DFT (PBE) gives Sc$_{4}$AlInN$_{6}$ (space group No. 8) a conduction-band effective mass of 0.40 m₀.